Task: estimate the r²SCAN ΔSCF on r²SCAN+rVV10 geometries result for a Cl atom (bonded to Si of the surface; one of 2 alike) of reacted WOCl4 (split into Cl2OW (on Si) and 2 × Cl (on Si)) on pristine p(2×2)-reconstructed Si(100) with buckled dimers (coverage 0.85 per nm²) (remark: its lab check passed, but had no case like this; other products may be lower).
Answer: binding energy Eb of the chlorine 2p3/2 level with respect to the vacuum level of the surface without adsorbates (calibrated to one measured line) 204.04 eV

Task: estimate the HSE06 ΔSCF on r²SCAN+rVV10 geometries result for a Cl atom (in Cl3Si; bonded to Si; one of 3 alike) of reacted SiHCl3 (split into Cl3Si (on O) and H (on Si)) on dried a-SiO2 with strained, exposed Si atoms and 1.4 free OH groups per nm² (coverage 0.69 per nm²) (remark: its lab check passed, but had no case like this; one small patch, and a learned potential made the glass; the surface is metastable, as it has a lower form; other products may be lower).
Answer: binding energy Eb of the chlorine 2p3/2 level with respect to the vacuum level of the surface without adsorbates (calibrated to one measured line) 206.06 eV

Q: What does PBEsol ΔSCF on r²SCAN+rVV10 geometries give for a Cl atom (in Cl3Hf; bonded to Hf, and to Pt of the surface) of the adsorbed product of the step HfCl4 → HfCl3* + Cl* on bare (111)-oriented platinum surface (coverage 0.94 per nm²) (remark: its lab check passed, but had no case like this; the program warned about the relaxation's electronic state; the product may have lower forms)?
A: The binding energy Eb of the chlorine 2p3/2 level with respect to the Fermi energy after calibration to one experimental line is 198.07 eV.

Q: What does PBEsol ΔSCF on r²SCAN+rVV10 geometries give for a Cl atom (in Cl3W; bonded to W, and to 2 Mo of the surface; Cl-W 2.44 Å, Cl-surface Mo 2.60 to 2.65 Å) of the adsorbed product of the step WCl4* → WCl3* + Cl* (earlier: WCl5 dissociates at its bond to Cl) on bare (110)-oriented molybdenum surface (coverage 0.89 per nm²) (remark: its lab check passed, but had no case like this; the product may have lower forms)?
A: The binding energy Eb of the chlorine 2p3/2 level with respect to the Fermi energy after calibration to one experimental line is 199.75 eV.

Task: estimate the PBEsol ΔSCF on r²SCAN+rVV10 geometries result for a Cl atom (bonded to Mo, and to Hf of the surface) of intact adsorbed MoO2Cl2 on clean m-HfO2(001) (coverage 0.95 per nm²) (remark: its lab check passed, but had no case like this; the surface is metastable, as it has a lower form; partly dissociated, with a bond stretched by over 18%; at best metastable, as a reacted form is lower; a bond of the surface opens).
Answer: binding energy Eb of the chlorine 2p3/2 level with respect to the vacuum level of the surface without adsorbates (calibrated to one measured line) 203.89 eV

Task: estimate the PBEsol ΔSCF on r²SCAN+rVV10 geometries result for a Cl atom (bonded to Si, and to Ni of the surface; one of 2 alike) of intact adsorbed SiHCl3 on pristine NiSi(010) in the Pnma setting with b as the smallest lattice parameter (coverage 0.89 per nm²) (remark: its lab check passed, but had no case like this; the thin slab distorts; the surface is metastable, as it has a lower form; at best metastable, as a reacted form is lower).
Answer: binding energy Eb of the chlorine 2p3/2 level with respect to the Fermi energy after calibration to one experimental line 198.58 eV

Q: What does PBEsol ΔSCF on r²SCAN+rVV10 geometries give for a Cl atom (bonded to Si, and to Cu of the surface) of intact adsorbed SiMe3Cl on bare (111)-oriented copper surface (coverage 1.14 per nm²) (remark: its lab check passed, but had no case like this; the hole is probably overscreened in this small cell)?
A: The binding energy Eb of the chlorine 2p3/2 level with respect to the Fermi energy after calibration to one experimental line is 199.58 eV.

Q: What does PBEsol ΔSCF on r²SCAN+rVV10 geometries give for a Cl atom (in BCl2; bonded to B, and to Ru of the surface; one of 2 alike) of the adsorbed product of the step BCl3 → BCl2* + Cl* on bare (0001)-oriented ruthenium surface (coverage 0.99 per nm²) (remark: its lab check passed, but had no case like this; the product may have lower forms)?
A: The binding energy Eb of the chlorine 2p3/2 level with respect to the Fermi energy after calibration to one experimental line is 199.16 eV.